DFT results

We ran r2SCAN+D3(BJ) on rhombohedral GaRuCl6 in R-3, rhombohedral and found that its net moment is 0.12 μB per atom.